Within r2SCAN+D4, 1T-TiTe2 is found to have a highest vibration at Γ, without the longitudinal shift of 266 cm⁻¹.